optB88-vdW on rev-vdW-DF2 geometries gives an ordered monolayer of the phosphonic acid C6H7O3P (R-PO(OH)2 → RPO3H* + ½ H2, R = phenyl) on bare (111)-oriented gold surface (3.43 molecules/nm², 1 per cell) (remark: not checked against measurements; noisy by about 0.05 eV; without the herringbone reconstruction) a work function of the unfunctionalized surface of 5.47 eV.
optB88-vdW on rev-vdW-DF2 geometries predicts that an ordered monolayer of the sulfonic acid C12H26O3S (R-SO3H → RSO3* + ½ H2, R = dodecyl) on bare (111)-oriented copper surface (3.64 molecules/nm², 1 per cell) (remark: not checked against measurements; noisy by about 0.05 eV) has a work function of the unfunctionalized surface of 5.08 eV.
optB88-vdW on rev-vdW-DF2 geometries gives an ordered monolayer of the thiol C18H38S (R-SH → RS* + ½ H2, R = octadecyl) on bare (111)-oriented silver surface (3.97 molecules/nm², 2 per cell) (remark: not checked against measurements; noisy by about 0.05 eV) a work function of the unfunctionalized surface of 4.81 eV.
optB88-vdW on rev-vdW-DF2 geometries gives an ordered monolayer of the alcohol C12H26O (R-OH → RO* + ½ H2, R = dodecyl) on bare (0001)-oriented ruthenium surface (4.54 molecules/nm², 2 per cell) (remark: not checked against measurements; noisy by about 0.05 eV) a work function of the unfunctionalized surface of 5.32 eV.
rev-vdW-DF2 gives an ordered monolayer of the thiol C4H10S (R-SH → RS* + ½ H2, R = butyl) on bare (111)-oriented iridium surface (4.49 molecules/nm², 2 per cell) (remark: not checked against measurements) a work function of the unfunctionalized surface of 5.79 eV.
optB88-vdW on rev-vdW-DF2 geometries gives an ordered monolayer of the carboxylic acid C9H18O2 (R-COOH → RCOO* + ½ H2, R = octyl) on bare (110)-oriented molybdenum surface (4.09 molecules/nm², 2 per cell) (remark: not checked against measurements; noisy by about 0.05 eV) a work function of the unfunctionalized surface of 4.85 eV.
optB88-vdW on rev-vdW-DF2 geometries predicts that an ordered monolayer of the phosphonic acid C11H25O3P (R-PO(OH)2 → RPO3H* + ½ H2, R = undecyl) on bare (110)-oriented tungsten surface (4.04 molecules/nm², 2 per cell) (remark: not checked against measurements; noisy by about 0.05 eV) has a work function of the unfunctionalized surface of 5.07 eV.
optB88-vdW on rev-vdW-DF2 geometries gives an ordered monolayer of the phosphonic acid C8H19O3P (R-PO(OH)2 → RPO3* + H2, R = octyl) on bare (0001)-oriented cobalt surface (4.76 molecules/nm², 1 per cell) (remark: not checked against measurements; noisy by about 0.05 eV) a work function of the unfunctionalized surface of 5.24 eV.
optB88-vdW on rev-vdW-DF2 geometries predicts that an ordered monolayer of the phosphonic acid C18H39O3P (R-PO(OH)2 → RPO3H* + ½ H2, R = octadecyl) on bare Ta(110) (5.21 molecules per nm², 2 per cell) (remark: not checked against measurements; noisy by about 0.05 eV) has a work function of the unfunctionalized surface of 4.99 eV.
optB88-vdW on rev-vdW-DF2 geometries gives an ordered monolayer of the phosphonic acid C6H7O3P (R-PO(OH)2 → RPO3H* + ½ H2, R = phenyl) on unmodified TiN (100) surface (3.2 molecules/nm², 2 per cell) (remark: not checked against measurements; noisy by about 0.05 eV) a work function of the unfunctionalized surface of 3.19 eV.
optB88-vdW on rev-vdW-DF2 geometries predicts that an ordered monolayer of the thiol C18H38S (R-SH → RS* + ½ H2, R = octadecyl) on bare (111)-oriented rhodium surface (4.02 molecules/nm², 1 per cell) (remark: not checked against measurements; noisy by about 0.05 eV) has a work function of the unfunctionalized surface of 5.46 eV.